Computed values

Within HSE06, NbAg2 in P6/mmm (at 12 GPa) is found to have a lowest zone-centre optic mode frequency (negative when imaginary) of 60.30 cm⁻¹.